a slab model of the tetragonal HfO₂ (100) surface (P42/nmc, free-standing, 8 cation layers) (indexed with a = 3.6 Å, b = 3.6 Å, c = 5.2 Å, 1 × (O → NH) per 37 Å² on each surface) was studied in PBEsol on r²SCAN+rVV10 geometries (remark: not checked against measurements), where its energy of the crystal that it was cut from relative to the bulk monoclinic (P21/c) phase equals 134.8 meV per cation.

Within one-shot HSE06 on r²SCAN+rVV10 orbitals and geometries, a slab model of the tetragonal ZrO₂ (110) surface (P42/nmc, free-standing, 6 cation layers) (Miller indices referred to a 3.6 × 3.6 × 5.2 Å cell, 1 H₂O adsorbed per 26 Å² surface cell on each side) (remark: not checked against measurements) is found to have an energy of the crystal that it was cut from relative to the bulk monoclinic (P21/c) phase of 96.6 meV per cation.

Within r²SCAN+rVV10, a slab model of the tetragonal Hf₀.₅Zr₀.₅O₂ (110) surface (P42/nmc, free-standing, 6 cation layers) (Miller indices referred to a 3.6 × 3.6 × 5.2 Å cell, alternating Hf and Zr planes, 1 HF adsorbed per 26 Å² cell on each surface) (remark: not checked against measurements) is found to have an energy of the crystal that it was cut from relative to the bulk monoclinic (P21/c) phase of 94.9 meV per cation.